Calculated properties

When the gas-phase dissociative electron attachment e⁻ + SiCl3(NEt2) → SiCl3 + NEt2⁻ is calculated with ωB97M-V//ωB97X-D3(BJ) (remark: not checked against measurements), the thermochemical threshold at 0 K is 3.56 eV.
We ran transition-state theory on r2SCAN+rVV10 on the reaction O-H* + MoCl5 → O-MoCl4* + HCl at a full inhibitor layer of bis(dimethylamino)dimethylsilane (bound by SiMe2(NMe2)2 + H* → SiC4H12N* + C2H7N; 1.4 per nm²) on OH-covered Cu2O(100) (5.6 bridging OH per nm²), a model for native Cu oxide (10 Pa gas pressure, 1.43 nm² cell) (remark: not checked against measurements; an unconfirmed saddle; with estimated vibrations) and found that its log10(r_net / s⁻¹) per site at 250 °C, competing reactions neglected is 4.1, its log10(r_net / s⁻¹) per site at 400 °C, competing reactions neglected is 4.1 and its log10(r_net / s⁻¹) per site at 550 °C, competing reactions neglected is 4.0.
We ran r2SCAN+rVV10 on the reaction O-H* + Ru(PhEt)(Et-chd) → O-Ru(PhEt)(Et-chd·H)* (Ru(PhEt)(Et-chd) = (1-ethyl-1,4-cyclohexadiene)(ethylbenzene)ruthenium) on methylated amorphous SiO2 as a model for SiOCH, with 2.8 Si–CH3 nm⁻² and 1.4 OH nm⁻² (in-plane cell area 1.45 nm²) (remark: not checked against measurements; one patch of a glass that a learned potential made; the slab may have a lower form) and found that its ΔE_r for forming the adsorbed products from the non-interacting reactants is -0.64 eV.
We ran r2SCAN on an In atom (neighbours O at 2.01, 2.09, 2.09, 2.41 and 2.41 Å; nearest metal In at 3.14 Å; 2.48 Å from the defect) at an O vacancy (charge +2; the missing O was bonded to 2 In, 1 Ga and 1 Zn; nearest metals Zn at 1.9 Å, In at 2.3 Å, In at 2.5 Å, Ga at 2.5 Å and Ga at 3.6 Å) in non-crystalline In–Ga–Zn oxide with [In]:[Ga]:[Zn] = 10:1:1 (remark: such values missed their lab check, which had only other elements; a learned potential made the glass) and found that its quadrupole coupling constant C_Q of ¹¹⁵In is -385 MHz and its electric field gradient asymmetry parameter is 0.61.